First-principles data

[HSE] wurtzite GaN (P63mc), As on N's site next to Ca on Ga's site, charge 0, spin 1/2, about C3v symmetry, nucleus: Ca with 4 N at 2.19 to 2.50 Å and 1 As at 2.63 Å, part of the defect, 2.63 Å from the atom with the most spin: eQV_zz/h for ⁴³Ca = -6.95 MHz, nuclear quadrupole coupling asymmetry η = 0.00, net unpaired spin inside the atomic Voronoi polyhedron = 0.092 electrons, net s-electron spin within the atom's projector augmented-wave sphere = 0.009 electrons, p-orbital spin population in the atom's PAW sphere = 0.010 electrons, d-projected spin magnetization within the atom's PAW sphere = 0.038 electrons